Calculated properties

PBEsol+D3(BJ) gives a neutral lanthanum-on-aluminum antisite defect in LaAlSi [I4_1md] (30-atom supercell) a calculated E_gap (HOMO-LUMO) of 0.000 eV.

DFT (PBE) gives a neutral vacancy on the nitrogen sublattice (site 4 of 8) in GeSi5N8 [Pm] (28-atom supercell) a calculated E_gap (HOMO-LUMO) of 0.000 eV.

DFT-LDA predicts that an aluminum atom occupying a molybdenum lattice site (site 2 of 4) in Mo4SeTe7 [Pm] (25% Al substitution) has a calculated E_gap (HOMO-LUMO) of 0.000 eV.

PBE+D3(BJ) gives In substituting for Hg in CdHgSe2 [P3m1] (11.1% In) a calculated E_gap (HOMO-LUMO) of 0.000 eV.

DFT-LDA gives a neutral W vacancy (next to 6 S) in W2S3Se [P3m1] (under +1% of biaxial strain in the (0001) plane, 24-atom cell) (remark: doubtful: the moment doesn't fit the electron count, so bands are partly filled on this k-mesh) a calculated E_gap (HOMO-LUMO) of 0.000 eV.

DFT (PBEsol) predicts that a sheet of YCl has a calculated E_gap (HOMO-LUMO) of 0.000 eV.

DFT (PBE) gives Mg2VBr6 [P-31m] a calculated E_gap (HOMO-LUMO) of 1.104 eV.

DFT (PBEsol) gives a chromium atom occupying a molybdenum lattice site in wolframite-type MnMoO4 (1/4 substitution) a calculated E_gap (HOMO-LUMO) of 0.000 eV.

PBEsol+D3 gives a neutral aluminum-on-gallium antisite defect (site 2 of 3) in Ga3AlAs2Bi2 [P3m1] (32-atom supercell) a calculated E_gap (HOMO-LUMO) of 0.000 eV.

TPSS predicts that ZrPtSi [Pnma] has a calculated E_gap (HOMO-LUMO) of 0.000 eV.

r2SCAN meta-GGA gives a neutral vacancy on the nitrogen sublattice (site 8 of 8) in GeSi2N4 [Pm] (28-atom supercell) a calculated E_gap (HOMO-LUMO) of 0.000 eV.

DFT-LDA gives a neutral Sb-on-Ge antisite in GeSb2Te4 [R3m] (28-atom cell) a calculated E_gap (HOMO-LUMO) of 0.000 eV.